{"compound": "H_i near the Al2SiO5/GaN(0001) interface", "system": "2.4 Å into the GaN from interface 2, the N face, (000-1), of GaN against Al2SiO5, bonded to 1 Ga + 1 N at charge +1, bonded to 2 Ga at charge -1", "method": "DFT-HSE06", "remark": "one site in one model; one charge is only metastable; this method missed its lab check; includes rebonding", "vertical trap level above EV of GaN, charge state 0 → +1 [eV]": 0.03, "Franck-Condon shift in the final state of the 0 → +1 charge transition [eV]": 4.59, "ΔQ between the relaxed geometries of charge states +1 and 0 [amu^½ Å]": 7.2}